Compound & Space group & System & Theory & IP [eV] \\
\hline
KSn2H & P3m1 & (11-20) surface & r2SCAN+rVV10 & 4.01 \\
LaBiO3 & P4/nmm & (001) surface & r2SCAN+D4 & 3.52 \\
CoAsS & Pmn21 & (110) surface, no spin & r2SCAN+rVV10 & 5.19 \\
KYS2 & R-3m & (0001) surface & DFT-r2SCAN & 2.11 \\
LaSBr & P2$_1$/c, no. 14 & (100) slab & r2SCAN+D4 & 6.51 \\
ThPBr & Pmmn, no. 59 & (001) slab & r2SCAN+D4 & 5.36 \\
inverse perovskite Ba$_3$GeO & Pnma, no. 62 & (100) slab & r2SCAN+rVV10 & 1.80 \\
PbF4 & I4/mmm & (001) surface & DFT-r2SCAN & 11.19 \\
Cu$_2$HfBr$_6$ (copper hafnium bromide) & R$\bar{3}$, no. 148 & (10$\bar{1}$1) slab & r2SCAN+D4 & 6.07 \\
LaAlN$_2$ (lanthanum aluminum nitride) & P2$_1$/c, no. 14 & (100) slab & r2SCAN+rVV10 & 2.64 \\
BaSnS$_3$ (barium tin sulfide) & Pnma, no. 62 & (011) slab & r2SCAN+rVV10 & 5.63 \\
LiPbF$_3$ (lithium lead fluoride) & Amm2, no. 38 & (010) slab & DFT-r2SCAN & 7.74 \\
CsSiN2H & C2/c & (010) surface & r2SCAN+rVV10 & 1.84 \\
CsZn2AlS4 & Ima2 & (100) surface & r2SCAN+rVV10 & 4.04 \\
CaIn$_2$S$_4$ (calcium indium sulfide) & P$\bar{3}$m1, no. 164 & (0001) slab & r2SCAN+rVV10 & 5.92 \\
beta-HfNI & - & (0001) slab & r2SCAN+D4 & 5.31 \\